FeGa3O6 (R3, rhombohedral) / DFT (PBE) (remark: doubtful: it includes the strain energy of another functional's geometry) / mixing energy relative to Fe2O3 and Ga2O3 in the R-3c structure -3.731 meV per atom